| compound | space group | system | theory | remark | result |
|---|---|---|---|---|---|
| Ag2TaNbO6 | Amm2 | - | DFT-LDA | - | calculated lowest direct bandgap 1.323 eV |
| HfZrTi$_{2}$S$_{8}$ | #6 | biaxial ε$_{∥}$ = -3.6%, (001) plane | GFN1-xTB (tight binding) | doubtful: it relaxed to a cell whose proportions differ from the given one's by over 8% | electron effective mass 5.33 m_0 |